Calculated properties

MS-B86bl predicts that In2TeN (P4/mmm) (remark: doubtful: the cell and its end members may not have kept one structure) has an energy of mixing from InTe and InN in the Fm-3m structure of 763.1 meV/atom.